## a-InGaZnO₄ at a low density of 4.75 g/cm³, O atom (bonded to 2 In and 1 Ga; to 2 In, 1 Ga and 1 Zn without the defect; 3.18 Å from the defect) at an O vacancy holding one H (charge +1; as H on metal; the missing O was bonded to 1 In and 3 Zn; nearest metals Zn at 1.9 Å, In at 1.9 Å, Zn at 2.0 Å, Zn at 3.1 Å and Zn at 3.2 Å)
r2SCAN meta-GGA results
remark: not checked against measurements; a learned potential made the glass; without the cell's charged background, about 0.2 eV higher per unit of positive charge; with the core hole its sign may differ
initial-state O 1s binding energy relative to the average for oxygen in the defect-free film: -0.18 eV
initial-state contribution to the O 1s binding energy shift, referenced to the same atom with no defect present: -0.31 eV